DFT results

Cs2CaSnBr6 (space group P4/mmm), at 1 GPa; GGA-PBE; theoretical band gap: 1.2 eV
ordered Ga0.2Al0.8As (space group Imm2), +1% uniaxial strain along [001]; HSE06@PBE; theoretical band gap: 2.0 eV
Sr2SnTiO6 (space group P4/mmm); GGA-PBE (remark: doubtful); reciprocal of the direction-averaged inverse hole effective mass: 1.131 m₀
SnBi4Te7 (space group P-3m1), +2.4% biaxial strain in the (0001) plane; rev-vdW-DF2; strain energy: 7.192 meV atom⁻¹; mean in-plane stress (negative in compression): 1.371 GPa
Pd3In2PCl (space group R3m), at 2.5 GPa; GGA-PBEsol; lattice parameter along the a axis: 5.651 angstrom; cell parameter along the c axis: 13.73 angstrom; density: 8.074 g/cc; mean nearest-neighbour distance: 2.433 angstrom; distance from palladium to the closest atom in its first coordination shell: 2.261 angstrom; longest Pd–X distance (X = first-shell neighbor): 2.842 angstrom
Mg2HfSnO6 (space group Fm-3m), at 4.5 GPa; GGA-PBE; mean atomic volume: 13 Å³/atom
ordered In0.5Ga0.5P0.5Sb0.5 (space group Pmm2), +1.2% biaxial strain in the (100) plane; MS2 (remark: doubtful: the gap is so narrow that the bands may be crossed or inverted); theoretical smallest direct gap: 0.273 eV
Ge2SiC (space group P-4m2), +2% biaxial strain in the (100) plane, other dimensions held; LAK; electronic DOS in a window of about ±0.2 eV centered on the Fermi energy: 0.024 states/eV per atom; strain energy: 11.25 meV atom⁻¹; mean in-plane stress (negative in compression): 4.885 GPa